Simulation summary

formula  case  theory  remark  infrared intensity (per cell, summed over both in-plane directions) [km/mol]
hydroxylated α-cristobalite SiO₂(101) (single silanols, 4.9 OH/nm²)  band of the antisymmetric Ru-C stretch of CH bonded to two C and Ru (mixed with the skeletal bend at CH bonded to two C and Ru; one mode per cell) at the reacting site before the step O-Ru(C5H5)* + H2O → O-Ru(OH)* + CpH (earlier: RuCp2 binds at O-H and loses Cp as CpH), 1.6 nm² per periodic cell  DFT (PBEsol)  not checked against measurements; rough, from few k-points  4.4